Computed values

amorphous indium gallium oxide with an atomic In:Ga ratio of 1:2, O atom (bonded to 1 In and 3 Ga; 3.64 Å from the defect) at an O vacancy (charge +2; the missing O was bonded to 2 Ga; nearest metals Ga at 2.2 Å, Ga at 2.7 Å, Ga at 2.9 Å, In at 3.4 Å and In at 3.5 Å)
functional: r²SCAN
remark: such values missed their lab check; a learned potential made the glass
quadrupole coupling C_Q of ¹⁷O: -4.32 MHz
field-gradient asymmetry η: 0.35

amorphous In-Ga-Zn-O (In:Ga:Zn = 3:1:1), O atom (bonded to 3 In and 1 Zn; 3.03 Å from the defect) at an O vacancy (charge 0; the missing O was bonded to 4 In; nearest metals In at 1.9 Å, In at 2.3 Å, In at 2.6 Å, In at 2.6 Å and In at 2.8 Å)
functional: LAK on r2SCAN geometries
remark: such values missed their lab check; a learned potential made the glass; it may ionize in a larger cell
quadrupole coupling C_Q of ¹⁷O: -1.23 MHz